Computed values

crystal, symmetry, functional, result
YFe3, P63/mmc, r2SCAN, plasma frequency 2.68 eV; RMS Fermi velocity 2.99 ×10⁵ m/s; ρ0 × λ 27.1 ×10⁻¹⁶ Ω m²; minimum plasma energy ħω_p 2.39 eV; maximum Drude plasma frequency 2.81 eV; resistivity–mean free path product along the best axis 26.5 ×10⁻¹⁶ Ω m²
TlHgUBr6, "P-31c, no. 163", r2SCAN+U, net spin moment 0.00 μB/atom
V3Ni2Rh3, "Immm, no. 71", r2SCAN, plasma frequency 3.95 eV; RMS Fermi velocity 3.21 ×10⁵ m/s; ρ0 × λ 11.2 ×10⁻¹⁶ Ω m²; minimum plasma energy ħω_p 2.50 eV; maximum Drude plasma frequency 4.61 eV; resistivity–mean free path product along the best axis 7.74 ×10⁻¹⁶ Ω m²
Zr2Ni9Sn, "P4/mmm, no. 123", r2SCAN, nearest-neighbour Ni–Ni distance 2.61 Å; minimum Ni–Sn interatomic distance 2.61 Å; minimum Zr–Ni interatomic distance 2.62 Å
La3Rh7Sn2, R-3m, r2SCAN, hyperbolic bandwidth 0.00 eV; average interband dielectric loss factor ε″ over the 800–2500 nm band 53
VPd6Ga, "P4/mmm, no. 123", r2SCAN, nearest-neighbour Pd–Pd distance 2.73 Å; minimum V–Pd interatomic distance 2.73 Å; minimum Pd–Ga interatomic distance 2.74 Å
ZrAl2B28, P1, r2SCAN, number of 4d electrons per zirconium atom in filled states 2.8; Zr 4d-band center vs. VBM (occupied states) -3.65 eV; number of 3p electrons per aluminum atom in filled states 1.3; Al 3p-band center vs. VBM (occupied states) -8.39 eV; number of 2p electrons per boron atom in filled states 2.4; B 2p-band center vs. VBM (occupied states) -5.89 eV
Pd3Au2Zn2, "C2/m, no. 12", r2SCAN, average net Bader charge per Pd atom -0.15 e; average net Bader charge per Au atom -0.39 e; average net Bader charge per Zn atom 0.62 e